Calculated properties

## Rh5Al2Si [Pbam]
DFT-r2SCAN results
volume: 13.3 Å³ per atom